First-principles data

| crystal | symmetry | system | functional | remark | surface energy σ [J m⁻²] |
|---|---|---|---|---|---|
| VS2 | I-4m2 | (001) surface plane | r2SCAN | perhaps lowered by a distortion | 0.22 |